Crystal & Symmetry & System & Theory & Remark & Result \\
\hline
4H-silicon carbide & - & phosphorus–titanium defect pair (P_{C}–Ti_{Si}), on the quasi-cubic site of C and the quasi-cubic site of Si, net spin 0 μB at charge +1 and 1 μB at charge 0 & r²SCAN & this method missed its lab check & transition level above valence band (+1/0) 2.04 eV; transition level below conduction band (+1/0) 0.57 eV \\
MoI₄_ad on the Si termination of tetragonal MoSi₂(112) already bearing Cl adatoms at an areal density of 8.1 nm⁻² & - & 1.24 nm² cell & optB88-vdW//rev-vdW-DF2 & the layer has a lower arrangement that the search missed; may include a further rebuilding of the surface; a rough estimate, and no saddle; the path's top lies elsewhere & energy to press the molecule through the layer, relative to the gas 0.66 eV \\
hydroxylated m-ZrO₂(001) at a bridging OH coverage of 7.5 nm⁻² & - & Zr atom (in C9H24N3Zr; bonded to 3 N, and to 3 O of the surface) of the adsorbed product of the step O-H* + Zr(NEtMe)4 → O-Zr(NEtMe)3* + HNEtMe, coverage 0.93 per nm² & r2SCAN ΔSCF on r2SCAN+rVV10 geometries & not checked against measurements; the product may have lower forms; less sure for a transition metal in a compound & core-level Zr 3d5/2 binding-energy shift (relative to Zr bonded to 4 N in gaseous Zr(NEtMe)4) 0.53 eV; initial-state part of the Zr 3d5/2 shift (relative to Zr bonded to 4 N in gaseous Zr(NEtMe)4) 1.36 eV; final-state (screening) part of the Zr 3d5/2 shift (relative to Zr bonded to 4 N in gaseous Zr(NEtMe)4) -0.83 eV \\
zinc-blende AlAs & F-43m & Cr on Al's site, net spin 3 μB at charge 0 and 4 μB at charge -1 & HISS & such values missed their lab check & vertical emission energy if radiative (electron capture at charge 0) 1.23 eV; vertical photoionization energy (electron release from charge -1) 1.64 eV; vertical emission energy if radiative (hole capture at charge -1) 0.74 eV; vertical photoionization energy (hole release from charge 0) 1.14 eV \\
non-crystalline Ga-Zn oxide of metal composition Ga:Zn = 5:1 & - & Ga atom (bonded to 4 O; 2.51 Å from the defect) at an O vacancy (charge +2; the missing O was bonded to 3 Ga; nearest metals Ga at 2.2 Å, Ga at 2.4 Å, Ga at 2.5 Å, Ga at 2.5 Å and Ga at 2.8 Å) & r²SCAN & not checked against measurements; a learned potential made the glass; includes a lasting rearrangement of the glass; without the cell's charged background, about 0.2 eV higher per unit of positive charge; with the core hole its sign may differ & initial-state Ga 1s binding-energy shift (relative to its element's mean in the defect-free film) -0.30 eV; initial-state Ga 1s binding-energy shift (relative to the same atom without the defect) -0.39 eV \\
Al(C₂H₅)₃* → Al(C₂H₅)₂* + C₂H₅* on the (110) face of NiAl, Al/Ni-terminated, with 2.4 acac nm⁻² preadsorbed & - & 1.64 nm² cell, acac: acetylacetonate & r2SCAN+rVV10//rev-vdW-DF2 & the same calculation in rev-vdW-DF2 missed its lab check on clean surfaces' barriers; it binds differently on the clean surface; the clean surface's cell may differ in width & energy of the transition state less that on the clean surface, both relative to the gas 1.23 eV \\
a single In adatom at an A step (with a square microfacet) of Pd(111) & - & - & transition-state theory on RPBE with PBEsol's prefactor & the same calculation in r2SCAN+rVV10 missed its lab check on barriers; the slab's magnetism may be an artefact; only a scale, as the barrier is under 3 kT & rate per path of hopping on the terrace (25 °C) 7.5e+10 s⁻¹; rate per path of hopping on the terrace (100 °C) 1.4e+11 s⁻¹; rate per path of hopping on the terrace (250 °C) 2.7e+11 s⁻¹; rate per path of hopping on the terrace (400 °C) 3.9e+11 s⁻¹ \\
diamond-cubic germanium & - & silicon–vacancy defect pair (Si_{Ge}–V_{Ge}), net spin 1 μB at charge -1 and 2 μB at charge -2 & DD-r2SCAN & the spin is unsure; the pair isn't bound at some charges; such barriers missed their lab check, and real ones can be far lower & Marcus capture barrier (electron capture at charge -1) 0.77 eV; Marcus capture barrier (hole capture at charge -2) 0.73 eV \\
amorphous H₁₂Si₁₀₈ (a-Si:H, 10 at.% H) & - & reaction Si-Si + HBr → Si-Br + H-Si of one molecule with one Si-Si bond, at one 2.29 Å bond picked as typical, with the attacked Si bonded to 1 H and 3 Si, and the leaving Si to 4 Si at angles of 103°, 113° and 123° to the bond, in the product & r2SCAN+rVV10 & a learned potential made the glass; other bonds change too; the attacked bond doesn't fully break & distance from the attacked Si to the leaving Si 2.29 Å; distance from the attacked Si to the molecule's Br 2.57 Å; distance from the molecule's Br to the transferred H 3.11 Å; distance from the leaving Si to the transferred H 1.65 Å \\
a 4-atom Mn cluster on Al(111) & - & lowest form found, unreacted with the surface & r2SCAN+rVV10 & this method missed its lab check & binding energy per atom against isolated adatoms (positive if bound) 0.49 eV; energy to detach one atom as an isolated adatom 0.67 eV; binding energy per atom against free atoms (positive if bound) 2.63 eV \\
amorphous InGaZnO4 & - & O atom (bonded to 2 Ga and 1 Zn; to 1 In, 1 Ga and 1 Zn without the defect; 3.65 Å from the defect) at an O vacancy holding two H (charge 0; as one H on metal and a hydroxyl; the missing O was bonded to 3 In; nearest metals In at 2.0 Å, In at 2.2 Å, In at 2.3 Å, Zn at 3.0 Å and In at 3.2 Å) & r²SCAN & such values missed their lab check; a learned potential made the glass; includes a lasting rearrangement of the glass & quadrupole coupling C_Q of ¹⁷O 4.54 MHz; field-gradient asymmetry η 0.22 \\
RhSi & Pnma & Nb on Rh's site, rich limits set by the pure elements or spontaneous vacancies, ignoring other compounds & RPBE on r2SCAN geometries & not checked against measurements; may not be converged with the cell's size & solution energy (Rh-rich, Nb from bulk Nb) 1.79 eV; solution energy (Si-rich, Nb from bulk Nb) 0.21 eV \\